r²SCAN gives Ti3Ru2PdSb3 (Imm2) an energy of formation of -0.7 eV per atom.